[r2SCAN+rVV10] Ca2PdCuP2 (P-6m2), Ag substituting for Pd, 1 in 4: substitutional energy = 0.9 eV
[rVV10] berndtite (stannic sulfide) (P-3m1), Li dopant on a Sn site (Li_{Sn}), sublattice concentration 1/9 (remark: doubtful): substitutional energy = 1.7 eV
[DFT-PBEsol] ZnCN2 (I-42d), Hg substituting for Zn, 1 in 12 (remark: doubtful: the cell isn't fully relaxed): substitutional energy = 2.2 eV
[r2SCAN+SOC] MoP (molybdenum monophosphide) (P3m1), W dopant on a Mo site (W_{Mo}), sublattice concentration 1/18 (remark: doubtful: it includes the strain energy of another functional's geometry): substitutional energy = 0.6 eV
[r2SCAN+SOC] C3 Sc4 (I-43d), Y dopant on a Sc site (Y_{Sc}), sublattice concentration 1/32: substitutional energy = 0.8 eV
[r2SCAN+rVV10] tetragonal perovskite barium titanium oxide, Y dopant on a Ba site (Y_{Ba}), sublattice concentration 1/8: substitutional energy = -0.3 eV
[rVV10] Hg6 S1 Se5 (C2), I dopant on a Se site (I_{Se}) (site 2 of 3), sublattice concentration 1/15: substitutional energy = 0.1 eV
[MACE-MPA-0 (machine-learned potential)] beta1-Cu3Al (Fm-3m), Sb substituting for Al, 1 in 8: substitutional energy = 1.4 eV
[MS0] TaVO5 (Pnma), Br substituting for O (site 1 of 4), 1 in 20 (remark: doubtful: it includes the strain energy of another functional's geometry): substitutional energy = 3.1 eV
[PET-OMat-S (machine-learned potential)] Bi2 S1 Sb2 Te5 (Cm), I dopant on a Te site (I_{Te}) (site 5 of 5), sublattice concentration 1/15 (remark: doubtful: it includes the strain energy of another functional's geometry): substitutional energy = -0.1 eV
[SevenNet-l3i5 (machine-learned potential)] Ga1 Pd1 Rh1 (I4mm), Au dopant on a Pd site (Au_{Pd}), sublattice concentration 1/9 (remark: doubtful: it relaxed to a cell whose proportions differ from the given one's by over 8%): substitutional energy = 0.2 eV
[DFT-PBEsol] Rh6 Sb1 Sn1 (Fm-3m), In dopant on a Sn site (In_{Sn}), sublattice concentration 1/4: substitutional energy = 0.7 eV
[DFT-PBEsol] Au1 Bi1 Pd2 (Fm-3m), Pb dopant on a Bi site (Pb_{Bi}), sublattice concentration 1/8 (remark: doubtful): substitutional energy = -0.1 eV
[DFT-PBEsol] Ge1 Pd1 Pt1 (P31m), Al dopant on a Ge site (Al_{Ge}) (next to 6 Pd and 3 Pt), sublattice concentration 1/9: substitutional energy = -0.8 eV
[DFT (r2SCAN)] Cd3 Se2 Te2 Zn1 (Pm), In dopant on a Cd site (In_{Cd}) (site 2 of 3), sublattice concentration 1/12: substitutional energy = 1.0 eV
[MACE-MPA-0 (machine-learned potential)] C1 Hf4 N5 Zr2 (C2/m), As dopant on a N site (As_{N}) (site 2 of 3), sublattice concentration 1/15: substitutional energy = 4.4 eV